Calculated properties

rev-vdW-DF2 predicts that the dissociation step *Rh(CH$_{2}$CHCH$_{2}$)$_{3}$ → *Rh(CH$_{2}$CHCH$_{2}$)$_{2}$ + *CH$_{2}$CHCH$_{2}$ on the (100) facet of Rh (remark: this method puts whole depositions too far uphill; a bond is so stretched that an adsorbate may be little more than its pieces) has a reaction energy with each species adsorbed separately of -0.74 eV.
r2SCAN meta-GGA gives a Zn atom (bonded to 4 O; 3.34 Å from the defect) at an O vacancy holding one H (charge +1; as H on metal; the missing O was bonded to 2 Ga and 1 Zn; nearest metals Zn at 1.9 Å, Ga at 2.0 Å, Ga at 3.1 Å, Zn at 3.3 Å and Zn at 3.5 Å) in amorphous gallium-zinc oxide (1:1 Ga:Zn) (remark: such values missed their lab check; a learned potential made the glass) a ⁶⁷Zn C_Q of 25.8 MHz and a η$_{Q}$ of 0.53.
RPBE on rescaled r2SCAN geometries predicts that interstitial N paired with interstitial O in hexagonal Ru [P6$_{3}$/mmc] (supercell: 96 sites, separation: 4.14 Å, shared host neighbors: none, Ru neighbors: 6 for N, 4 for O) (remark: not checked against measurements) has a binding energy E$_{b}$ (positive values indicate an attractive interaction) of 0.020 eV.
RPBE on rescaled rev-vdW-DF2 geometries gives interstitially dissolved nitrogen just under the stepped (321) face of molybdenum (least strongly bound atom of the N adlayer (10.8 nm⁻², 6 per cell), lowest-energy site at a depth of 2.15 to 4.3 Å, other adatoms remaining on the surface) (remark: the same calculation in rev-vdW-DF2 missed its lab check on pure metals; a whole plane shifted sideways, so it may depend on the slab's size) an energy referenced to nitrogen adsorbed on the surface of 1.26 eV.
optB88-vdW//rev-vdW-DF2 predicts that SiH$_{4}$ on Ni/Si-terminated NiSi(111) in the presence of preadsorbed chlorine (6.9 × 10¹⁴ atoms/cm²) (1.16 nm² of surface per periodic cell) (remark: the same calculation in rev-vdW-DF2 missed its lab check on clean surfaces; it binds differently on the clean surface) has a ΔE$_{ads}$ relative to the clean surface (positive = weaker adsorption) of 0.01 eV.
HSE06-D3(BJ) on r2SCAN+rVV10 geometries predicts that polar α-In$_{2}$Se$_{3}$-type monolayer Ga$_{2}$Se$_{3}$ covered with a monolayer of ZrS$_{2}$ (1×1 on 1×1 unit cells, mismatch taken up by the polar layer, its dipole directed away from ZrS$_{2}$, which is on the side with sixfold coordination) (remark: not checked against measurements) has an electrostatic potential offset of the upper vacuum from the lower vacuum of -1.406 V.
r2SCAN molecular dynamics predicts that the B primary knock-on atom (PKA) in BN (hexagonal BN structure, atom with 3 N neighbours, 192 atoms at 0 K, lattice from r2SCAN+rVV10, recoil direction [-0.46 -0.54 1 -0.4] (46° from a bond), passing 1.0 Å from the N atom 1.0 Å along the path) (remark: not checked against measurements) has a stored energy E$_{stored}$ of the relaxed displacement damage from a primary knock-on atom of 24.8 eV of 13.16 eV.
ωB97M-V/SMD//B3LYP-D4 predicts that aqueous-phase oxidation by H$_{2}$O$_{2}$ of the Si-H bond in silicon modeled as a SiH(SiH$_{3}$)$_{2}$-H cluster (microsolvated by 6 additional waters, etchant at 1 mol L⁻¹, alternative to the lowest-energy path found, oxidation in a single step) (remark: this method missed its lab check) has a Gibbs energy of activation at 25 °C taken as the largest increase from the reactants or any preceding minimum of 145.6 kJ mol⁻¹.